Simulation summary

CH₃NC(CH₂)N* on Al/Cu-terminated θ-CuAl₂(101)
functional: rev-vdW-DF2
d_min(N–Al), adsorbate N to surface Al: 1.93 angstrom
d_min(N–Cu), adsorbate N to surface Cu: 2.14 angstrom
intramolecular C–C bond length of the adsorbed species: 1.36 angstrom
r_max(C–N), adsorbate-internal bonds: 1.47 angstrom

aminated (001) surface of monoclinic HfO₂ with 3.8 bridging NH₂ and 3.8 bridging OH groups per nm², surface Hf atom (bonded to 6 O; 1.7 Å below the adsorbate-free surface's top heavy atom) beside reacted O3 (split into HO2 (with H from the slab, on Hf) and H2NO (with NH2 from the slab, with no bond to the surface)), areal coverage of 0.95 per square nanometer
functional: HSE06 ΔSCF on r2SCAN+rVV10 geometries
remark: its lab check passed, but had no case like this; the surface is metastable, as it has a lower form; other products may be lower; less sure for a transition metal in a compound
Hf 4f7/2 chemical shift referenced to the substrate's own Hf 4f7/2 line: 0.06 eV

Ga-Zn-O in the amorphous phase (Ga:Zn at. ratio 1:5), Ga atom (bonded to 4 O at 1.83 to 1.85 Å), undefected host, quenched structure no. 3
functional: LAK on r2SCAN geometries
remark: such values missed their lab check; a learned potential made the glass
⁷¹Ga NMR quadrupolar coupling parameter C_Q: 11.7 MHz

Si (space group Fd3̄m), ordered alloy with N substituting for 1 of 16 Si atoms, charge-neutral Si₁₅N cell with R3m symmetry, sheared on the (111) plane in the [112̄] direction, remaining stresses relaxed to zero
functional: DFT (r2SCAN)
remark: the structure may change to another form before the highest stress; the cell distorts with no load, and only one orientation of that was followed; on a k-mesh that may miss the band edges
calculated band gap at 37.6% shear strain (highest occupied to lowest unoccupied level, zero if the dopant adds carriers): 0.00 eV

PtCl₂(CO)₂ + H₂O₂ → Pt(OOH)Cl(CO)₂ + HCl (gas-phase protonolysis)
functional: ωB97M-V//ωB97X-D3(BJ)
Eckart tunnelling factor κ at 100 °C for the highest TS: 1
Eckart tunnelling factor κ at 200 °C for the highest TS: 1
Eckart tunnelling factor κ at 300 °C for the highest TS: 1
Eckart tunnelling factor κ at 400 °C for the highest TS: 1

SiMe3(NHSiMe3) adsorbed on a free monolayer of WS2, coverage 0.72 per nm², intact
functional: r2SCAN+rVV10
total Bader charge summed over the adsorbate atoms, net of nuclear charge: -0.01 e
VL shift upon adsorption: 0.03 eV

fluorinated bixbyite Y₂O₃(111) with a bridging fluorine density of 3.1 × 10¹⁴ cm⁻², C atom (in C2H5S; bonded to 3 H and C) of reacted EtSH (split into C2H5S (on Y) and H (on O)), areal coverage of 0.52 per square nanometer
functional: PBEsol ΔSCF on r2SCAN+rVV10 geometries
remark: its lab check passed, but had no case like this; other products may be lower
binding energy E_b of the carbon 1s level with respect to the vacuum level of the surface without adsorbates (calibrated to one measured line): 289.57 eV

2×1-reconstructed Ge(100) with each dimer atom terminated by one H, reaction Ge-H* + GaMe3 → Ge-Me* + GaHMe2 (ligand's swap with surface hydrogen), 1.28 nm² simulation cell
functional: transition-state theory on ωB97M-V//r2SCAN+rVV10
remark: not checked against measurements
log10(rate/s⁻¹) per free site from the gas at 1 Torr, 100 °C: -13.2
log10(rate/s⁻¹) per free site from the gas at 1 Torr, 200 °C: -10.6
log10(rate/s⁻¹) per free site from the gas at 1 Torr, 300 °C: -8.8
log10(rate/s⁻¹) per free site from the gas at 1 Torr, 400 °C: -7.6
log10 k (s⁻¹) for barrier crossing from the adsorbed state, 100 °C: -7.2
log10 k (s⁻¹) for barrier crossing from the adsorbed state, 200 °C: -3.1

Ga1 P1, O-vacancy pair (O_P–V_Ga), charge -1, spin 1/2, about C1 symmetry, nucleus: P with 3 Ga at 2.33 to 2.37 Å, with the most spin
functional: r2SCAN on HSE06 geometries
remark: the isotropic part lacks core polarization
isotropic hfcc a(³¹P): 533 MHz
³¹P anisotropic hyperfine coupling constant b (A∥ = a + 2b): 122 MHz

decomposition of surface-bound N₂H₄ to surface-bound NH₂NH and H on Ir(211) with 9.1 coadsorbed NH per nm², periodic surface cell of 1.09 square nanometres
functional: harmonic transition-state theory on rev-vdW-DF2
remark: this method missed its lab check on clean surfaces' barriers; the layer rearranges into a higher form than its reference, and a lower one may exist
log10 of the forward rate coefficient in s⁻¹ at 200 °C: 1.6
log10 of the forward rate coefficient in s⁻¹ at 300 °C: 3.8
log10 of the forward rate coefficient in s⁻¹ at 400 °C: 5.3
log10 of the reverse rate coefficient in s⁻¹ per surface site at 300 °C, for unit coverages of the reacting species: 6.0

the reaction TiCl4* → TiCl3* + Cl* on Si-terminated C54-TiSi2(111) precovered with 5.9 I per nm², 1.36 nm² cell
functional: harmonic transition-state theory on r2SCAN+rVV10//rev-vdW-DF2
remark: the same calculation in rev-vdW-DF2 missed its lab check on clean surfaces' barriers; the layer has a lower arrangement that the search missed; only an estimate, as no saddle converged; may be too fast, as any rise to the separated fragments isn't counted
log10 of the forward rate coefficient in s⁻¹ at 200 °C: 6.0
log10 of the forward rate coefficient in s⁻¹ at 300 °C: 7.0
log10 of the forward rate coefficient in s⁻¹ at 400 °C: 7.6

bare Ag(111), band of the antisymmetric Si-C stretch of CH3 bonded to Si (mixed with the rock of CH3 bonded to Si; one mode per cell) at the reacting site after the step SiMe3(NMe2) → SiMe3* + NMe2*, 1.2 nm² cell
functional: DFT-PBEsol
remark: not checked against measurements; the product may have lower forms
IR intensity per cell with the field normal to the surface: 0.0 km/mol

In-Zn-O in the amorphous phase (In:Zn at. ratio 2:1), O atom (bonded to 4 In; 3.34 Å from the defect) at interstitial H (charge -1; as a hydroxyl; nearest metals In at 2.2 Å, In at 2.5 Å, Zn at 2.5 Å, In at 2.9 Å and Zn at 3.2 Å)
functional: DFT (r2SCAN)
remark: not checked against measurements; a learned potential made the glass; it may ionize in a larger cell; metals trap two of the electrons, and in HSE06 such forms are almost never as stable as charge +1; without the cell's charged background, about 0.2 eV higher per unit of positive charge; with the core hole its sign may differ
initial-state contribution to the O 1s binding energy shift from the average over O atoms in the defect-free film: 0.41 eV
initial-state contribution to the O 1s binding energy shift, referenced to the same atom with no defect present: 0.00 eV

amorphous InGaZnO₄ cooled from the melt at 3 K/ps, O atom (bonded to 1 In and 2 Ga; 1.99 Å from the defect) at an O vacancy (charge +2; the missing O was bonded to 2 In and 1 Ga; nearest metals Ga at 2.3 Å, In at 2.5 Å, Zn at 2.6 Å, In at 2.9 Å and Zn at 3.2 Å)
functional: DFT (r2SCAN)
remark: not checked against measurements; a learned potential made the glass; includes a lasting rearrangement of the glass; without the cell's charged background, about 0.2 eV higher per unit of positive charge; with the core hole its sign may differ
initial-state contribution to the O 1s binding energy shift from the average over O atoms in the defect-free film: 0.30 eV
initial-state contribution to the O 1s binding energy shift, referenced to the same atom with no defect present: 0.24 eV

Al(CH₃)₃* → Al(CH₃)₂* + CH₃* on Mo(110) precovered with 6.2 O atoms/nm², periodic surface cell of 1.12 square nanometres
functional: rev-vdW-DF2
remark: this method missed its lab check on clean surfaces' barriers
E_TS − E(gas-phase reactant): -1.32 eV

perovskite CaTiO3 with 1 K for Ca and 1 Ta for Ti in 8 formula units, one quasi-random cell, stress-free, space group P1
functional: DD-PBE0 on r2SCAN+rVV10 geometries
remark: not checked against measurements
calculated bandgap energy: 3.9 eV

zinc-blende AlAs (space group F-43m), Cr on Al's site, charge -1, 4 unpaired electrons, no free-carrier scattering, 1e20 defects/cm³
functional: r2SCAN + T-matrix and Boltzmann transport
remark: this method missed its lab check on dopants that give free carriers; the defect's scattering is probably a little low; leaves out scattering by the defect's spin or reorientation
reduction in lattice thermal conductivity at room temperature: 77 %
Δ(1/κ) at room temperature: 34 m K/kW

alpha-quartz SiO₂ (space group P3₂21), S-Sn pair (S_O–Sn_Si), global-minimum configuration found for each charge state
functional: DFT (r2SCAN)
remark: not checked against measurements
relaxation volume in charge state 0: 37.9 Å³
rate of change of formation energy with (001) in-plane biaxial tensile strain at charge 0: -158 meV/%
dE_f/dε for uniaxial stress ∥ [100] (ε > 0 in tension, q = 0, min. over orientations): -110 meV/%
rate of change of the formation energy with uniaxial-stress tensile strain along [100], q = 0, highest value over orientations: -10 meV/%

amorphous 1:4:1 indium-gallium-zinc oxide, O atom (bonded to 2 In and 2 Ga; 2.69 Å from the defect) at an O vacancy (charge 0; the missing O was bonded to 2 Ga and 1 Zn; nearest metals Ga at 1.6 Å, Zn at 1.7 Å, Ga at 2.2 Å, Ga at 2.6 Å and In at 3.3 Å)
functional: DFT (r2SCAN)
remark: not checked against measurements; a learned potential made the glass; with the core hole its sign may differ
initial-state contribution to the O 1s binding energy shift from the average over O atoms in the defect-free film: 0.26 eV
initial-state contribution to the O 1s binding energy shift, referenced to the same atom with no defect present: -0.04 eV

Se1 Zn1, Pb at the Zn position (Pb_Zn), spin magnetic moments of 0 and 1 μB in charge states +2 and +1, respectively
functional: DFT (r2SCAN)
remark: such values missed their lab check
FWHM at 0 K of the luminescence from electron capture by a centre of charge +2: 0.21 eV

aqueous-phase reaction of F⁻ with SiH(SiH₃)₂-SiH₃ (Si cluster model) that breaks the Si-Si bond, 1 M etchant, +6 explicit H2O, direct reaction, no adduct formed
functional: ωB97M-V/SMD//B3LYP-D4
remark: this method missed its lab check; no saddle was found, so a constrained structure stands in for it
G(TS1) − G(separated reactants) for Si-F formation and Si-Si cleavage at 25 °C: 109.1 kJ/mol

ordered In₀.₇₅Al₀.₂₅As (space group P4̄3m), Pd at the Al position (Pd_Al), ordered alloy, chemical potentials referenced to the elemental phases
functional: hybrid DFT (HSE06)
remark: a hybrid suits this metal reservoir poorly; not checked against measurements
defect formation energy with E_F halfway between the VBM and CBM: 2.40 eV
defect charge state q (E_F at midgap): 0.00 e
formation energy in the +1 charge state with the Fermi level at the valence band maximum: 2.17 eV
formation energy in the 0 charge state with the Fermi level at the valence band maximum: 2.40 eV
formation energy in the -1 charge state with the Fermi level at the valence band maximum: 3.01 eV

In-Zn-O in the amorphous phase (In:Zn at. ratio 1:5), O atom (bonded to 4 Zn; 2.76 Å from the defect) at an O vacancy with one H 4.0 Å away (charge -1; as H on metal; the missing O was bonded to 4 Zn; the metals nearest to the vacant site are In at 1.9 Å, Zn at 2.0 Å, Zn at 2.0 Å, Zn at 2.0 Å and In at 3.2 Å)
functional: DFT (r2SCAN)
remark: such values missed their lab check; a learned potential made the glass; it may ionize in a larger cell; metals trap two of the electrons, and in HSE06 such forms are almost never as stable as charge +1
C_Q(¹⁷O): -2.15 MHz
quadrupolar asymmetry parameter η_Q: 0.70

4H-SiC (space group P6₃mc), Be at the C position (Be_C), 4H polytype, charge -1, spin 1/2, on the quasi-cubic site of C, about Cs symmetry, nucleus: Si with 4 C at 1.89 to 1.91 Å, 3.15 Å from the atom with the most spin
functional: DD-PBE0 on HSE06 geometries
site spin magnetisation (Voronoi-cell integration): 0.004 electrons